Calculated properties

| Crystal | Space group | Theory | Formation energy [eV/atom] | observed |
|---|---|---|---|---|
| ordered Ge₀.₇₅Si₀.₂₅S₂ | No. 82 | optB86b-vdW | -0.42 | - |
| Co₂PtAl₃ | No. 164 | r2SCAN meta-GGA | -0.72 | - |
| TiTa₂O₆ | No. 136 | r2SCAN+U | -3.14 | - |
| Ti₂NbTe₆ | No. 162 | r2SCAN+D4 | -0.72 | - |
| Sr₂Ti₂Ta₃Fe₄Sb₅S₂ | No. 119 | r2SCAN meta-GGA | -0.69 | - |
| ordered In₀.₅Al₀.₅S | No. 140 | r2SCAN meta-GGA | -0.93 | - |
| NbWTc₂ | No. 225 | r2SCAN meta-GGA | -0.20 | - |
| Tb₂Al | No. 194 | DFT (PBEsol) | -0.27 | - |
| Be₂GeO₄ | No. 121 | r2SCAN meta-GGA | -2.38 | - |
| Li₂Ti₄O₉ | No. 165 | HSE06 hybrid DFT | -2.94 | - |
| Zn₄Ge₃Se₁₀ | No. 122 | r2SCAN+rVV10 | -0.53 | - |
| Sr11GaBi6Sb3 | Iba2 | r2SCAN+rVV10 | -1.13 | - |
| NaAu₂Tl | No. 63 | r2SCAN meta-GGA | -0.20 | - |
| CrTaO₄ | No. 74 | r2SCAN+U | -2.85 | - |
| Sr₂MnTiO₆ | No. 225 | r2SCAN+U | -3.01 | - |
| SrCu₁₀O₆ | No. 52 | r2SCAN+U | -0.85 | - |
| Cu₂Ti₃Nb₂O₁₂ | No. 2 | HSE06 hybrid DFT | -2.57 | - |
| InAl₄BiSb₄ | No. 160 | HSE06+D3 | -0.11 | - |
| ZnGa3ON3 | R3m | r2SCAN meta-GGA | -0.87 | - |
| LuScPdB3C3Bi | R3 | r2SCAN meta-GGA | -0.46 | - |
| Sc2AlSi2 | Immm | r2SCAN meta-GGA | -0.73 | - |
| NaMgTl | No. 129 | r2SCAN meta-GGA | -0.08 | - |
| Bi₂Po₃ | No. 166 | r2SCAN+rVV10 | -0.16 | - |
| ordered Hg₀.₅Zn₀.₅Te | No. 72 | r2SCAN+rVV10 | -0.29 | - |
| NbAsO5 | P-1 | HSE06 hybrid DFT | -1.89 | - |
| BaLu₂S₄ | No. 62 | r2SCAN meta-GGA | -2.43 | - |
| MgTcC₂ | No. 194 | r2SCAN meta-GGA | 0.32 | - |
| AuSiAs | No. 160 | r2SCAN meta-GGA | -0.10 | - |
| ThSi3O8 | C2/m | r2SCAN meta-GGA | -3.18 | - |
| Ca₂AlSbO₆ | No. 14 | r2SCAN meta-GGA | -2.80 | - |
| TiNb₂ | No. 69 | r2SCAN+rVV10 | 0.03 | - |
| NaNbO3 | R3c | DFT (PBEsol) | -2.56 | NaNbO3 (rhombic, Pbcm): formation enthalpy = -1325 kJ/mol, or -2.747 eV/atom (298 K) |